Compound & Space group & Case & Method & Result \\
\hline
Pb3ZrTi2O9 & Cm & holes in the valence band & HSE06 + spin-orbit coupling & Seebeck coefficient (1e+18 cm⁻³ doping, 900 K) 632 μV K⁻¹; Seebeck coefficient (1e+19 cm⁻³ doping, 900 K) 434 μV K⁻¹; Seebeck coefficient (1e+20 cm⁻³ doping, 900 K) 241 μV K⁻¹; Seebeck coefficient (1e+21 cm⁻³ doping, 900 K) 81 μV K⁻¹ \\
TbAgSe2 & I41md & electrons & DFT-HSE06 & Seebeck coefficient (1e+18 cm⁻³ doping, 900 K) -496 μV K⁻¹; Seebeck coefficient (1e+19 cm⁻³ doping, 900 K) -307 μV K⁻¹; Seebeck coefficient (1e+20 cm⁻³ doping, 900 K) -182 μV K⁻¹; Seebeck coefficient (1e+21 cm⁻³ doping, 900 K) -133 μV K⁻¹ \\
Zr3GeO8 & I-42m & electrons & r2SCAN + spin-orbit coupling & Seebeck coefficient (1e+18 cm⁻³ doping, 900 K) -823 μV K⁻¹; Seebeck coefficient (1e+19 cm⁻³ doping, 900 K) -624 μV K⁻¹; Seebeck coefficient (1e+20 cm⁻³ doping, 900 K) -427 μV K⁻¹; Seebeck coefficient (1e+21 cm⁻³ doping, 900 K) -234 μV K⁻¹ \\
9R-barium metasilicate & - & CB electrons & HSE06 + spin-orbit coupling & Seebeck coefficient (1e+18 cm⁻³ doping, 900 K) -533 μV K⁻¹; Seebeck coefficient (1e+19 cm⁻³ doping, 900 K) -337 μV K⁻¹; Seebeck coefficient (1e+20 cm⁻³ doping, 900 K) -158 μV K⁻¹ \\